First-principles data

With DFT (PBEsol), we obtain for TiBr4 (Pa-3) an a-axis length of 11.386 Å. Experiment gives TiBr4 (Pa-3) a = 11.27 Å (D1_1 (SnI4 type), diffraction).

Calculations on monoclinic TlGaSe₂ (on the r2SCAN+rVV10 structure) with G0W0@HSE06 yield a computed smallest direct gap of 2.53 eV.